1. a free-standing (001) film of 2 cation layers cut from monoclinic (P21/c) HfO2, with 2 H2O taken up on each face per 26 Å² cell: r2SCAN+rVV10 (remark: not checked against measurements; sensitive to the arrangement of H; the k-mesh can miss a band edge) E_vac − E_CBM(bulk) averaged over both faces 1.74 eV
2. a-InZnO (In:Zn = 1:5), Zn atom (bonded to 4 O; 3.53 Å from the defect) at an O vacancy holding two H (charge 0; as two H on metals; the missing O was bonded to 1 In and 3 Zn; nearest metals Zn at 2.0 Å, Zn at 2.1 Å, In at 2.4 Å, Zn at 2.6 Å and Zn at 2.6 Å): r2SCAN (remark: not checked against measurements; a learned potential made the glass; with the core hole its sign may differ) initial-state Zn 1s core-level binding energy shift relative to the Zn average in the defect-free film -0.16 eV, ΔE_B(Zn 1s, initial state) with respect to the same site in the defect-free cell 0.12 eV
3. the gas-phase reaction Cr(CO)6 → Cr(CO)5 + CO: a collision-limit estimate on PBE0-D3(BJ) (remark: not checked against measurements) log10 of the upper limit to the high-pressure-limit rate constant (s⁻¹) at 200 °C -1.3, log10 of the upper limit to the high-pressure-limit rate constant (s⁻¹) at 300 °C 2.2, log10 of the upper limit to the high-pressure-limit rate constant (s⁻¹) at 400 °C 4.7
4. Na–V pair (neutral atoms, isolated), lowest-energy electronic solution found, classical scattering integral over the repulsive part of the pair potential, energy as E_CM: scalar-relativistic LDA (remark: not checked against measurements) transport cross section at 100 eV 2.80 Å², transport cross section at 300 eV 1.48 Å², transport cross section at 1000 eV 0.686 Å², transport cross section at 3000 eV 0.305 Å²